First-principles data

m-HfO2, Si_Hf center, net spin 1 μB at charge -1 and 0 μB at charge -2 by DD-r2SCAN (remark: such barriers missed their lab check, and real ones can be far lower) -> classical electron capture barrier at charge -1 from the configuration coordinate diagram 0.01 eV, Marcus activation energy for electron capture by the defect in charge state -1 0.02 eV